{"compound": "Ti2NbSi6", "space_group": "C222", "system": "(001) surface, 13.1 Å film", "method": "r2SCAN+D3(BJ)", "specific surface energy [J m-2]": 2.48}
{"compound": "MoWS3Se", "space_group": "#6", "method": "rev-vdW-DF2", "hole effective mass (harmonic mean over directions) [m₀]": 0.781}
{"compound": "Sc3Te2Se2", "space_group": "#12", "method": "r2SCAN+rVV10", "ΔH_f [eV/atom]": -1.72}
{"compound": "TiNbW2N4", "space_group": "Pmm2", "system": "neutral W vacancy (site 1 of 2), 32-atom cell, from the pure elements", "method": "DFT-PBEsol", "formation energy E_f [eV]": 0.24}
{"compound": "Bi2HgCaBa(110) surface", "space_group": "#36", "system": "slab thickness = 9.4 Å", "method": "MS-PBEl", "remark": "doubtful: it includes the strain energy of another functional's geometry", "specific surface energy [J m-2]": 0.52}
{"compound": "MnBr2", "space_group": "#186", "system": "two-dimensional (2D) nanosheet, 1L", "method": "DFT-HSE06", "E_vac − E_CBM [eV]": 3.25}
{"compound": "CaLaPt4In2", "space_group": "P-6m2", "system": "Pd substituting for Pt (next to 3 Ca, 3 In, 1 La and 4 Pt), 1 in 16", "method": "DFT-PBEsol", "DOS near E_F (about ±0.4 eV) [states/eV per atom]": 0.436}
{"compound": "LaIr2PdAl4", "space_group": "R-3m", "system": "(10-10) surface, 6.1 Å film", "method": "HISS", "work function φ [eV]": 3.40}
{"compound": "Al5P2Sb3(11-20) surface", "space_group": "#160", "system": "slab thickness = 4.2 Å", "method": "rMS-RPBEl", "ionization potential [eV]": 5.52}
{"compound": "Sn4GaMg3", "space_group": "#47", "system": "neutral H_i center, simulation box of 32 atoms", "method": "DFT-r2SCAN", "largest atomic shift in the host crystal [Å]": 0.305}
{"compound": "ZnNiHf2N", "space_group": "#129", "method": "r2SCAN+rVV10", "remark": "doubtful: it includes the strain energy of another functional's geometry", "ΔH_f [eV/atom]": -0.97}
{"compound": "Ga3InZn4Ca2", "space_group": "#21", "method": "DFT-HSE06", "DOS near E_F (about ±0.4 eV) [states/eV per atom]": 0.295}
{"compound": "CeCr2CSi2", "space_group": "P4/mmm", "system": "neutral C interstitial, 24-atom cell, from the pure elements", "method": "rMS-RPBEl", "remark": "doubtful: it includes the strain energy of another functional's geometry", "formation energy E_f [eV]": 2.81}
{"compound": "CsCl-type RhIn", "space_group": "Pm-3m", "system": "Ge substituting for In, 1 in 16", "method": "SOGGA", "remark": "doubtful: it includes the strain energy of another functional's geometry", "ΔE_sub [eV]": 0.28}
{"compound": "GaRuFe", "space_group": "#6", "method": "DFT-PBEsol", "remark": "doubtful: it relaxed to a cell whose proportions differ from the given one's by over 8%", "DOS near E_F (about ±0.4 eV) [states/eV per atom]": 0.913, "DOS spin polarization near E_F [%]": 8.50, "maximum site-projected spin moment [Bohr magnetons]": 2.305, "formation energy referenced to the Cmcm phases of Fe2Ga and Ru2Ga [meV atom⁻¹]": 31.82}
{"compound": "Au5Y3", "space_group": "#189", "method": "PET-OMat-S (machine-learned potential)", "elastic stiffness coefficient c44 [GPa]": 36.37, "Poisson's ratio ν_H in the Hill approximation": 0.340, "longitudinal sound velocity v_l (polycrystalline) [km/s]": 3.366, "transverse sound velocity v_t of the polycrystalline aggregate [km/s]": 1.659, "Debye characteristic temperature from elastic data [K]": 196.4}